First-principles data

## bixbyite In₂O₃, Pd(In), charge 0, spin 1/2, on the In site with 6 O at a mean 2.18 Å, about Ci symmetry, nucleus: In with 6 O at 2.13 to 2.23 Å, 3.32 Å from the atom with the most spin, mean of 2 alike
r²SCAN on HSE06 geometries results
quadrupole coupling eQVzz/h of ¹¹⁵In: 118 MHz
net spin on the atom (in its Voronoi cell): 0.000 electrons